## rhombohedral ZnInGaO4 in #160, Sn incorporated on the Zn sublattice
HSE06 + a hydrogenic model with r2SCAN's band mass results
remark: the host's gap may be too narrow
(2+/+) thermodynamic transition level above the valence band edge: 2.93 eV
(2+/+) thermodynamic transition level below the conduction band edge: 0.11 eV
(+/0) thermodynamic transition level above the valence band edge: 3.01 eV
(+/0) thermodynamic transition level below the conduction band edge: 0.03 eV

## α-quartz SiO2 in P3221, Al on Si's site next to interstitial H, charge 0, atom: O with 1 H at 0.98 Å, 1 Si at 1.69 Å and 1 Al at 1.89 Å, 1.0 Å from the defect
PBEsol ΔSCF on r2SCAN geometries results
remark: such values missed their lab check
O 1s core-level binding energy shift from the defect-free crystal: 1.94 eV